DFT results

(10-14)-oriented YZrAs2 surface (R-3m), terminated by YZrAs2 over YZrAs2 | DFT-r2SCAN | isotropic surface stress f (tensile positive) 1.9 N/m
(011)-oriented BiIn2S4 surface (Imma), terminated by half a layer of Bi over In | r2SCAN+rVV10 | isotropic surface stress f (tensile positive) 1.1 N/m
(102)-oriented Mg2ZnIn surface (P4/mmm), terminated by Mg over ZnIn | DFT-r2SCAN | isotropic surface stress f (tensile positive) 1.5 N/m
(100)-oriented LaInO surface (P4/nmm), terminated by LaInO over LaInO | DFT-r2SCAN | isotropic surface stress f (tensile positive) -1.0 N/m
(130)-oriented BaLaAgSe3 surface (Cmcm), terminated by Ag over BaSe | r2SCAN+rVV10 | isotropic surface stress f (tensile positive) 0.6 N/m
dicobalt boride (Co2B) (Pnma), (210) face, terminated by B over Co | DFT-r2SCAN | isotropic surface stress f (tensile positive) 3.3 N/m
cesium nickel tribromide (CsNiBr3) (P6_3/mmc), (10-10) face, terminated by Cs over Br | r2SCAN+U+rVV10 | isotropic surface stress f (tensile positive) 0.0 N/m
(10-1)-oriented La4Ni2Zn3 surface (P2/m), terminated by half a layer of Zn over La | DFT-r2SCAN | isotropic surface stress f (tensile positive) 0.0 N/m
(001)-oriented CaSn4Te5 surface (I4/mmm), terminated by SnTe over SnTe and CaTe | r2SCAN+rVV10 | isotropic surface stress f (tensile positive) -0.1 N/m
(11-20)-oriented AuScO2 surface (R-3m), terminated by AuScO2 over AuScO2 | DFT-r2SCAN | isotropic surface stress f (tensile positive) 0.3 N/m
P2S7 (P21/c), (110) surface, ending in S (out of PS) over S, S, P (out of PS) and S | r2SCAN+rVV10 | isotropic surface stress f (tensile positive) 0.0 N/m
(010)-oriented Sr2FeUO6 surface (P2_1/c), terminated by O over O | r2SCAN+U | isotropic surface stress f (tensile positive) -0.3 N/m
(001)-oriented Y2Rh2In surface (Immm), terminated by Y over Rh2In | DFT-r2SCAN | isotropic surface stress f (tensile positive) 2.0 N/m
(111)-oriented FeAl2 surface (Fddd), terminated by Al over Al and Fe | DFT-r2SCAN | isotropic surface stress f (tensile positive) 3.3 N/m
(01-1)-oriented ordered NiGe0.125Si0.875 surface (P-1), terminated by Ni over Si, Si and Ni | DFT-r2SCAN | isotropic surface stress f (tensile positive) 1.9 N/m
antimony(III) sulfide (Sb2S3) (P-1), (001) face, terminated by S over S and Sb | r2SCAN+rVV10 | isotropic surface stress f (tensile positive) -0.1 N/m
stibivanite-2O (VSb2O5), (011) face, terminated by O over Sb, O and VO | r2SCAN+U | isotropic surface stress f (tensile positive) 0.1 N/m
(100)-oriented indium(III) antimonide-I surface, terminated by half a layer of In over Sb | r2SCAN+rVV10 | isotropic surface stress f (tensile positive) 0.4 N/m
(40-1)-oriented Nb2PdSe2S4 surface (C2/m), terminated by Se over S, Nb, S and Pd | r2SCAN+rVV10 | isotropic surface stress f (tensile positive) 0.4 N/m
(110)-oriented MoSi2O6 surface (C2/c), terminated by O over MoO | r2SCAN+U | isotropic surface stress f (tensile positive) 2.2 N/m
(001)-oriented ZnRuO4 surface (P2/c), terminated by O over O | DFT-r2SCAN | isotropic surface stress f (tensile positive) -0.9 N/m
(102)-oriented SmCu2Sn2 surface (P4/nmm), terminated by Cu over Sm | DFT-r2SCAN | isotropic surface stress f (tensile positive) 0.6 N/m
(011)-oriented FeS6F2 surface (P-1), terminated by S over S and F | r2SCAN+rVV10 | isotropic surface stress f (tensile positive) 0.0 N/m
(110)-oriented CeIr2 surface (Fd-3m), terminated by half a layer of CeIr over Ir | DFT-r2SCAN | isotropic surface stress f (tensile positive) 1.9 N/m